Calculated properties

| Compound | Method | Zero-phonon line [eV] |
|---|---|---|
| neutral OV center in 3C-SiC with a back C atom under (−1, −1, −1)% strain | ΔSCF r²SCAN | 1.158 |